DFT results

At the r2SCAN+rVV10 level, the reaction H2O(g) → OH* + H* (dissociative adsorption) at two atoms of one trimer (bare As and bare As) on clean InAs (111)B substrate with the (2×2) surface structure (1.92 nm² supercell) shows a R(O-As) in the transition-state geometry, new bond of 2.32 angstrom, a R(H-As) in the transition-state geometry, new bond of 2.28 angstrom, a TS bond length of the O–H bond that is cleaved of 1.00 angstrom and a lower-bound estimate of the transition structure's imaginary frequency of 178 1/cm.